First-principles data

Cu with 0.39% Zr, 30 nm grains and Σ5(310) boundaries by PBE activation and segregation energies in a Korhonen-type stress, solute and void model -> log10 lifetime (h) 6.26
Cu(0.3% In) with Σ5(310) grain boundaries and 80 nm grain size by PBE activation and segregation energies in a Korhonen-type stress, solute and void model -> log10 lifetime (h) 4.22
barrier layer of 4 nm TiN whose Σ5(210) grain boundaries are stuffed with aluminum by PBE with saddles -> log10 lifetime (h) 2.74, dissolution energy of Cu 0.924 eV, migration barrier of copper 0.770 eV, grain boundary energy per unit area 1.55 J/m²